DFT results

Within MACE-MPA-0 (machine-learned potential), Pb4STeSe2 in P4/mmm is found to have an alloy formation enthalpy from the P4/mmm parent compounds Pb4STe3 and Pb4SSe3 of 9.300 meV per atom.